Calculated properties

Calculations on a surface Ga atom (bonded to 3 O, and to Cl of the adsorbate; 1.1 Å below the adsorbate-free surface's top heavy atom) beside reacted Si2Cl6 (split into Cl5Si2 (on O and Zn) and Cl (on Ga)) on clean amorphous InGaZnO$_4$ (θ = 0.86 nm⁻²) with r²SCAN+rVV10 (remark: one small patch, and a learned potential made the glass; other products may be lower) yield a shortest bond length Ga-O of 1.81 Å, a longest bond length Ga-O of 1.89 Å and a bond length Ga-Cl (to the adsorbate) of 2.14 Å.